Computed values

Zn3AsTe2 in P-3m1 / r²SCAN+rVV10 / bulk modulus B: 44 GPa
Ag7Au11In2 in R-3m / DFT-r2SCAN / bulk modulus B: 125 GPa
AlGeAsO6 in P42nm, no. 102 / r²SCAN+rVV10 / bulk modulus B: 253 GPa
SrPb4Bi5Cu5O10Se5 in P4/n, no. 85 / DFT-r2SCAN / bulk modulus B: 41 GPa
Cr3Ta9S16 in P-3m1 / DFT-r2SCAN / bulk modulus B: 106 GPa
NbMo3O11 in R3m, no. 160 / DFT-r2SCAN / bulk modulus B: 47 GPa
La3InB in Pm-3m, no. 221 / DFT-r2SCAN / bulk modulus B: 47 GPa
K2PtTe2 in Immm, no. 71 / r²SCAN+rVV10 / bulk modulus B: 28 GPa
Nb3W2Si3C in P63/mcm, no. 193 / DFT-r2SCAN / bulk modulus B: 244 GPa
LaBi7Fe6(BO3)14 in R-3, no. 148 / r²SCAN+U / bulk modulus B: 127 GPa
Sc4AsSe4 in I4/m, no. 87 / DFT-r2SCAN / bulk modulus B: 67 GPa
NaPaO3 in R3c, no. 161 / r²SCAN+rVV10 / bulk modulus B: 103 GPa
ordered Sr0.5Ca0.5O in I41/amd, no. 141 / DFT-r2SCAN / bulk modulus B: 104 GPa
KAl4O2N3 in P-4m2, no. 115 / r²SCAN+rVV10 / bulk modulus B: 139 GPa
ScRh2In in Fm-3m, no. 225 / DFT-r2SCAN / bulk modulus B: 166 GPa
YPu2 in P6/mmm / DFT-r2SCAN / bulk modulus B: 43 GPa
Mg4Rh2CuAgSb4 in Pc, no. 7 / r²SCAN+rVV10 / bulk modulus B: 88 GPa
Cu6PtO8 in P-1 / DFT-r2SCAN / bulk modulus B: 127 GPa
K3Mn2HfO6 in C2 / r²SCAN+U / bulk modulus B: 96 GPa
La2TiN3 in Immm, no. 71 / DFT-r2SCAN / bulk modulus B: 148 GPa
CdBe3Se4 in I-42m, no. 121 / r²SCAN+rVV10 / bulk modulus B: 73 GPa
Ga5O7(OH) in P63mc, no. 186 / DFT-r2SCAN / bulk modulus B: 195 GPa
ordered GaSb0.25P0.75 in Pmn21, no. 31 / r²SCAN+rVV10 / bulk modulus B: 79 GPa
In2Ga4Al2SbAs7 in Pm, no. 6 / r²SCAN+rVV10 / bulk modulus B: 68 GPa